First-principles data

| formula | system | method | remark | C_Q (e²qQ/h) of ⁷¹Ga [MHz] |
|---|---|---|---|---|
| low-density a-InGaZnO4 (ρ = 4.75 g/cm³) | Ga atom (bonded to 4 O; 3.61 Å from the defect) at an O vacancy (charge 0; the missing O was bonded to 1 In and 2 Zn; nearest metals In at 2.0 Å, Zn at 2.2 Å, Zn at 2.6 Å, Ga at 3.1 Å and Ga at 3.3 Å) | LAK on r²SCAN geometries | such values missed their lab check; a learned potential made the glass; includes a lasting rearrangement of the glass | 19.0 |